Simulation summary

Task: estimate the B3LYP-D4/C-PCM with no outer waters result for aqueous [MnI(H2O)5]⁺ (octahedral, sextet).
Answer: bond length from Mn to I 2.827 Å, shortest bond length from Mn to water 2.228 Å and longest bond length from Mn to water 2.245 Å